Compound  System  Theory  Remark  Vacuum level shift relative to the unmodified surface, referenced to the electrostatic potential deep in the slab [eV]
clean (2×2) adatom-reconstructed Si(111) surface, with rest atoms, after uptake of 2.6 H atoms/nm²  1.53 nm² supercell  HSE06//r2SCAN+rVV10  a rebuilt layer, which a real surface needn't reach; r2SCAN+rVV10 missed its lab check on level shifts  -0.19
H-terminated Si0.5Ge0.5(100)-(2×1) (one H per dimer atom) after adsorption of 1.6 O atoms/nm²  1.23 nm² supercell  r2SCAN+rVV10  a rebuilt layer, which a real surface needn't reach; one random arrangement of the alloy; this method missed its lab check on level shifts  0.05